Simulation summary

When Ru3CuPtNi7 (Pmmm, #47) is calculated with AM05, the electronic density of states near the Fermi level (within about 0.4 eV) is 1.698 states/eV per atom.
We ran r²SCAN on KMnBiCl6 (P312, #149) (NSP calculation) and found that its cell volume per atom is 28.7 Å³ per atom.